Formula & Space group & Case & Method & Result \\
\hline
InGaPSb & Cm & -0.8% uniaxial strain along [001] & PBEsol & maximum first-shell Sb–neighbour separation r_max 2.867 Å; average Poisson strain 0.272 % \\
Al3GaSb2As2 & Cmm2 & - & PBEsol & maximum first-shell Sb–neighbour separation r_max 2.633 Å \\
Au2PbPSb & Amm2 & +4.5% biaxial strain parallel to (001) & PBE & maximum first-shell Sb–neighbour separation r_max 2.673 Å; strain perpendicular to the (001) plane -3.337 % \\
ordered Ga0.875Al0.125Sb & Pmm2 & -2.4% biaxial strain parallel to (001) & PBEsol & maximum first-shell Sb–neighbour separation r_max 2.643 Å; strain perpendicular to the (001) plane 2.203 % \\
In2GaAlSbAs3 & Pmm2 & - & PBEsol & maximum first-shell Sb–neighbour separation r_max 2.766 Å \\
Ni2InSb & Pmn21 & - & PBEsol & maximum first-shell Sb–neighbour separation r_max 2.631 Å \\
OsCoSb4 & P2/m & +1% biaxial strain in the (001) plane & LDA & maximum first-shell Sb–neighbour separation r_max 2.918 Å; strain perpendicular to the (001) plane -0.429 % \\
Pb2SbNbO6 & Amm2 & - & PBEsol & maximum first-shell Sb–neighbour separation r_max 2.098 Å \\